First-principles data

| Formula | Symmetry | System | Theory | Remark | Result | experiment |
|---|---|---|---|---|---|---|
| HfSeTe | P-6m2 | tantalum substituting for hafnium (next to 6 Te), dopant: Ta, 12.5% | optB88-vdW | - | electronic density of states near the Fermi level (within about 0.4 eV) 0.478 states/eV per atom | - |
| ordered InAs0.5P0.5 | P-4m2 | - | PBE | - | calculated band-gap energy 0.00 eV | - |
| MgZnSiO4 | Imma | - | SevenNet-l3i5 (machine-learned potential) | - | E_form -2.33 eV/atom | - |
| InGaNAs | R3m | mercury substituting for indium, 1-in-7 replacement | PBE | - | lattice constant a 3.794 angstrom; lattice parameter c 18.94 angstrom; mean dopant–neighbour distance over the 3 closest atoms 2.455 angstrom; ΔV/V (per-atom volumes) 0.216 % | - |
| ordered In0.5Ga0.25Al0.25As | Cm | - | PET-OMAD-S (machine-learned potential) | - | Debye temperature ΘD from the average sound velocity 269.0 K | - |
| HfTaNbC3(110) surface | I4mm | t_film = 9.0 Å | r²SCAN | - | electronic density of states near the Fermi level (within about 0.2 eV) 0.228 states/eV per atom | - |
| ZnSiN2 | P3m1 | - | PBEsol | - | volume 10.5 Å³ per atom | - |
| Ti2S3Se | Cm | - | PBE+D3(BJ) | doubtful | electronic density of states near the Fermi level (within about 0.2 eV) 0.305 states/eV per atom | - |
| ZrTiCoSi2 | I-4m2 | - | PBE | - | net spin moment 0.24 μ_B/atom | - |
| 2H-WSSe | - | bromine substituting for selenium, 1-in-8 replacement | PBE+D3(BJ) | doubtful | lattice parameter c 12.50 angstrom | - |
| SnSi2CGe2 | I-4m2 | - | PBEsol | - | E_form 0.41 eV/atom | - |
| PbAs2O6 | P-31m | - | MACE-MPA-0 (machine-learned potential) | - | E_form -1.45 eV/atom | - |
| ordered In0.5Ga0.5As0.5Sb0.5(11-20) surface | R3m | t_film = 4.3 Å | PBE | - | conduction band minimum below the vacuum level 3.46 eV | - |
| InTe | I4/mcm | neutral missing indium atom (10-fold site), 32-atom cell, In-rich growth conditions | PBE | doubtful: it includes the strain energy of another functional's geometry | formation enthalpy 0.07 eV | - |
| HfSiC2 | P3m1 | aluminum substituting for silicon (site 2 of 2), 1-in-8 replacement | MACE-MPA-0+D3(BJ) (machine-learned potential) | - | energy of substitution 0.77 eV | - |
| Cu | - | (110) film, about 11 Å thick, with Ag for the outermost Cu | r²SCAN | - | electronic density of states near the Fermi level (within about 0.2 eV) 0.284 states/eV per atom | - |
| Sc2Co(101) surface | I4/mcm | t_film = 6.3 Å | PBE | - | electronic density of states near the Fermi level (within about 0.2 eV) 1.196 states/eV per atom | - |
| IrO2 | - | slab model of the (100) surface, with a thickness of about 11 Å | PBEsol | - | work function φ 6.13 eV | - |
| C49 HfSi2 | Cmcm | - | PET-OMat-S (machine-learned potential) | - | E_form -0.55 eV/atom | - |
| GeBiSb3Te7 | P3m1 | tin substituting for germanium, 1-in-4 replacement | rVV10 | - | lattice constant a 4.411 angstrom; lattice parameter c 24.04 angstrom; mean dopant–neighbour distance over the 6 closest atoms 3.161 angstrom; ΔV/V (per-atom volumes) 0.692 % | - |
| Ir2SbAsS2(001) surface | P2_1 | t_film = 5.9 Å | PBE | - | conduction band minimum below the vacuum level 4.44 eV | - |
| SnGeSi4O12 | C222 | - | SevenNet-0 (machine-learned potential) | doubtful: the cell and its end members may not have kept one structure | mixing enthalpy with respect to C222 GeSi2O6 and C222 SnSi2O6 4.281 meV atom⁻¹ | - |
| CdI2-type FeBr2 | - | ultrathin sheet, thickness 1 layer | rev-vdW-DF2 | - | E_form -0.58 eV/atom | - |
| GeSi2N4 | P21/m | Ga substituting for Si (site 2 of 2), 1 in 8 | HSEsol | doubtful | total spin magnetic moment of the cell 0.500 μ_B; highest spin magnetic moment among all atomic sites 0.302 μ_B | - |
| AlVC2 | P6_3mc | - | PBEsol | - | c13 116.0 GPa; c33 176.3 GPa; c44 65.26 GPa | - |
| orthorhombic CaZrO3 | Pnma | - | SevenNet-l3i5 (machine-learned potential) | - | E_form -3.25 eV/atom | formation enthalpy -1765.2 kJ/mol (298 K) |
| HfNbAlC | P-3m1 | neutral missing aluminum atom, supercell of 32 atoms | r²SCAN+SOC | - | electronic density of states near the Fermi level (within about 0.4 eV) 0.416 states/eV per atom | - |
| ordered Hf0.5Zr0.5O2 | Pc | - | PBEsol | - | volume 11.5 Å³ per atom | - |
| HfZrSnSe5S | - | ultrathin sheet | optB88-vdW | - | conduction band minimum below the vacuum level 5.50 eV | - |
| SnSi2Ge3 | P3m1 | Bi substituting for Sn, 1 in 4 | PBEsol | - | electronic density of states near the Fermi level (within about 0.4 eV) 0.171 states/eV per atom | - |
| In2Al5 | C2/m | - | RPBE | - | volume 20.7 Å³ per atom | - |
| AgAlCl4 | C2/m | sheet, 1 layer | LDA | - | conduction band minimum below the vacuum level 3.42 eV | - |